{"formula": "hexagonal intermetallic SrCu2Al9", "sg": "P6/mmm", "xc": "GGA-PBEsol", "V/N [Å^3/atom]": 18.0}
{"formula": "1T-HfS2", "xc": "r2SCAN+D3(BJ)", "V/N [Å^3/atom]": 22.2}
{"formula": "tetragonal Zr3Pd4Bi2As2 (zirconium palladium bismuth arsenide)", "sg": "I-42m", "xc": "DFT-LDA", "V/N [Å^3/atom]": 21.5}
{"formula": "tetragonal In2GeTe", "sg": "I-42d", "case": "-1.6% biaxial strain parallel to (001)", "xc": "vdW-DF-cx", "V/N [Å^3/atom]": 32.8}
{"formula": "orthorhombic SrNiRuSi2 (strontium nickel ruthenium silicide)", "sg": "F222", "xc": "PET-OMat-S (machine-learned potential)", "V/N [Å^3/atom]": 17.6}
{"formula": "tetragonal Li2GeN2", "sg": "I4/mmm", "xc": "r²SCAN", "V/N [Å^3/atom]": 14.8}
{"formula": "Zr3SnH", "sg": "Pm-3m", "xc": "DFT-LDA", "V/N [Å^3/atom]": 16.9}
{"formula": "tetragonal In4SbPBi2", "sg": "I-4", "xc": "DFT-LDA", "V/N [Å^3/atom]": 32.5}
{"formula": "trigonal LaSc2NO2", "sg": "P-3m1", "xc": "MACE-MPA-0 (machine-learned potential)", "V/N [Å^3/atom]": 13.1}
{"formula": "orthorhombic intermetallic Ta3W2Mo", "sg": "Cmmm", "xc": "AM05", "V/N [Å^3/atom]": 16.3}
{"formula": "hexagonal intermetallic ScPt2Zn3", "sg": "P6/mmm", "case": "+1% biaxial strain parallel to (0001)", "xc": "PET-MAD-S 1.6 (machine-learned potential)", "V/N [Å^3/atom]": 16.4}
{"formula": "MgZn2S3", "sg": "I-4m2", "case": "at 3 GPa", "xc": "PBEsol+D3", "V/N [Å^3/atom]": 19.1}